First-principles data

formula	symmetry	system	functional	remark	isotropic ¹⁷O hyperfine coupling a [MHz]	axial ¹⁷O hyperfine coupling b (A∥ = a + 2b) [MHz]
quartz (silica)	P3221, No. 154	Zr(Si)-S(O) associate, charge +1, spin 1/2, about C1 symmetry, nucleus: O with 2 Si at 1.60 to 1.62 Å, 3.05 Å from the atom with the most spin, the higher in isotropic coupling's size of 2 such	r2SCAN on HSE06 geometries	in a test radical the isotropic part was over 25% off the all-electron value	-3.33	-4.99